Calculated properties

We ran MACE-MPA-0 (machine-learned potential) on ScNbS$_{4}$ (No. 12) (remark: without LO-TO splitting) and found that its highest optical phonon frequency at Γ is 436 cm^-1.

We ran OFR2 on K$_{2}$NaIrH$_{6}$ (No. 225) (+0.8% biaxial strain in the (110) plane) and found that its strain energy E$_{s}$ is 0.326 meV per atom and its mean in-plane stress σ$_{∥}$ (positive = tensile) is 0.631 GPa.

We ran SCAN+rVV10 on Mg$_{2}$HfZrPt$_{4}$ (No. 123) and found that its DOS within ~0.2 eV of E$_{F}$ is 0.449 states/eV per atom.

When Ca2Au2AsP (P3m1) is calculated with PET-MAD-S 1.6 (machine-learned potential) (remark: doubtful), the min. optical phonon freq. at Γ (imag. as negative) is 37.17 cm^-1.

When CsTaOBr3Cl (P1) is calculated with DFT-PBEsol (remark: doubtful), the m$_{e}$* is 1.43 m_e.

When MgZrZn$_{2}$ (No. 38) is calculated with HSEsol, the DOS within ~0.2 eV of E$_{F}$ is 0.389 states/eV per atom and the mean Fermi speed is 4.835 10⁵ m/s.

We ran rev-vdW-DF2 on MgLuPt$_{2}$Al$_{2}$ (No. 164) (on the lattice of MgLaPt2Al2) and found that its DOS within ~0.2 eV of E$_{F}$ is 0.505 states/eV per atom.

We ran B3PW91 on Li4AgBr5 (R3m) and found that its calculated direct band gap is 4.172 eV.

We ran PET-OMat-S+D3(BJ) (machine-learned potential) on Ba$_{2}$SeH$_{2}$ (No. 139) and found that its cell volume per atom is 23.9 A^3/atom.

When ordered W$_{0.5}$Mo$_{0.5}$Pt (No. 123) is calculated with DFT-PBEsol (remark: without LO-TO splitting), the highest optical phonon frequency at Γ is 223 cm^-1.

We ran DFT-PBEsol on Zn2YSi2 (P4/mmm) and found that its cell volume per atom is 16.9 A^3/atom.

We ran DFT-PBEsol on Hf2MoC3 (P-3m1) and found that its E$_{f}$ is -0.68 eV atom⁻¹.

We ran DFT-PBEsol on K$_{2}$AgSb (No. 63) (-2.25% uniaxial strain along [100]) (remark: doubtful) and found that its static relative permittivity is 11.9.

We ran HSE06+D3(BJ) on Hf2TiSe3Te3 (P3m1) (at 0.5 GPa) and found that its DOS within ~0.2 eV of E$_{F}$ is 0.187 states/eV per atom.

When YGa6AlN8 (P-42m) is calculated with DFT-PBEsol, the min. optical phonon freq. at Γ (imag. as negative) is 116.1 cm^-1, the relative permittivity ε$_{r}$ (electronic contribution, averaged over directions) is 6.198, the average lattice thermal conductivity at 300 K is 35.93 W/(m K), the lattice thermal conductivity perpendicular to the c axis at 300 K is 39.85 W/(m K), the c-axis κ$_{lat}$ at 300 K is 28.08 W/(m K) and the mean κ$_{lat}$ of the monoisotopic crystal at T = 300 K is 37.50 W/(m K).

When HfTiCN (I41md) (on the lattice of HfZrCN) is calculated with DFT-PBEsol, the DOS within ~0.2 eV of E$_{F}$ is 0.337 states/eV per atom.

We ran SCAN+rVV10 on HfNbF$_{6}$ (No. 225) (remark: doubtful: a missing or small moment may come from starting with too little spin, or none) and found that its DOS within ~0.2 eV of E$_{F}$ is 1.306 states/eV per atom.

When CaMg$_{6}$La (No. 187) is calculated with PET-OMat-S (machine-learned potential), the stiffness matrix element C44 is 15.05 GPa and the Voigt-Reuss-Hill Poisson ratio ν$_{VRH}$ is 0.305.

When Ga2PSb (Cm) is calculated with r2SCAN+D3(BJ), the cell volume per atom is 23.9 A^3/atom.

We ran AM05 on CoMn7 (Fm-3m) and found that its DOS within ~0.2 eV of E$_{F}$ is 1.341 states/eV per atom, its near-E$_{F}$ spin polarization is 2.75 % and its largest single-site spin moment (m$_{max}$) is 0.715 Bohr magnetons.

We ran DFT-r2SCAN on Pb$_{2}$GeSe$_{2}$Te (No. 156) (on the lattice of Pb2SnSe2Te) and found that its calculated electronic band gap is 1.03 eV.

When AlPO4 (I-4) is calculated with MN12-SX, the calculated direct band gap is 7.237 eV.

When TaVPt$_{2}$Al$_{2}$ (No. 115) is calculated with vdW-DF-C09, the cell volume per atom is 17.5 A^3/atom.

We ran MACE-MPA-0+D3(BJ) (machine-learned potential) on Ga3AlNAs3 (Pm) (+0.5% biaxial strain in the (001) plane) and found that its strain energy E$_{s}$ is 0.384 meV per atom and its mean in-plane stress σ$_{∥}$ (positive = tensile) is 0.639 GPa.